Computed values

formula & case & functional & remark & εr^S (static, mean) & static εzz at fixed strain, z along the film normal and the fourfold axis at about 55° to z & smallest principal static relative permittivity, strain-clamped & second-largest principal static permittivity at constant strain & greatest principal value of the static relative permittivity tensor at zero strain change \\
\hline
t-phase Hf0.5Zr0.5O2 (P42/nmc) with 6.25% Y (cation-site basis) and 1.56% compensating O vacancies (O-site basis) & εxx = εyy = +2% referred to the polar phase's (111) plane, this phase's own lowest-energy orientation, one SQS realization, Hf15Zr15Y2O63 & r2SCAN & the same calculation in r2SCAN+rVV10 missed its lab check; the tetragonal cell is distorted, and is tetragonal only on average & 35.1 & 29.0 & 20.1 & 35.5 & 49.6 \\